Computed values

- SiCl$_4$ adsorbate on (2×1)-reconstructed diamond(100) terminated by one H per surface dimer atom, coverage 0.99 × 10¹⁴ cm⁻², molecular state: RPA@PBEsol//r²SCAN+rVV10 (remark: not checked against measurements) energy of adsorption, negative when adsorption is favorable -0.27 eV
- NH3 adsorbed on fluorinated α-Al2O3(0001), with 15.3 bridging F per nm², coverage 0.73 per nm², intact: HSE06-D3//r²SCAN+rVV10 (remark: not checked against measurements) energy of adsorption, negative when adsorption is favorable -0.18 eV
- ZnEt2 adsorbed on amorphous SiO2 with 2.1 OSiMe3 and 2.1 OH per nm², coverage 0.69 × 10¹⁴ cm⁻², molecular state: ωB97M-V//r²SCAN+rVV10 (remark: not checked against measurements; one small patch, and a learned potential made the glass; the surface is metastable, as it has a lower form) energy of adsorption, negative when adsorption is favorable -0.90 eV
- SiH$_2$Cl$_2$ on Si(111) whose top Si atoms each carry one CH$_3$, coverage 0.87 × 10¹⁴ cm⁻², molecular state: ωB97M-V//r²SCAN+rVV10 (remark: not checked against measurements) energy of adsorption, negative when adsorption is favorable -0.30 eV
- AsH3 adsorbed on hydroxylated monoclinic HfO2(-111), with 2.3 terminal OH and 2.3 bridging OH per nm², coverage 0.76 per nm², intact: r²SCAN+rVV10 (remark: not checked against measurements) energy of adsorption, negative when adsorption is favorable -0.68 eV
- SiCl$_2$ on Si-precovered Ru(0001) (15.7 Si/nm²), simulation cell of 1.02 nm² in the surface plane: rev-vdW-DF2 (remark: this method missed its lab check on clean surfaces; the layer is metastable) E$_{ad}$ (negative = bound) -2.14 eV, change in adsorption energy relative to the clean surface (positive = weaker binding) 1.22 eV